Q: What does HISS give for a neutral missing Zn atom (Va_Zn) in hexagonal C2SV4Zn [P-6m2] (periodic cell with 32 atoms)?
A: The density of states within about 0.4 eV of the Fermi level is 0.417 states/eV per atom.

Q: What does DFT (r2SCAN) give for Pt2PTe3 [P-3m1]?
A: The density of states within about 0.4 eV of the Fermi level is 0.311 states/eV per atom.

Task: estimate the DFT-PBEsol result for a Be substitutional on Si (Be_Si) in CaF2-type CoSi2 (1 in every 32 substituted).
Answer: density of states within about 0.4 eV of the Fermi level 0.416 states/eV per atom

Q: What does r²SCAN+D3(BJ) give for a Cl substitutional on S (Cl_S) (site 3 of 5) in trigonal S5Se5Sn3Zr2 [P3m1] (1 in every 15 substituted) (remark: doubtful: the moment doesn't fit the electron count, so bands are partly filled on this k-mesh)?
A: The net spin moment of the cell is 0.624 μB and the largest spin moment on one atom is 0.115 μB.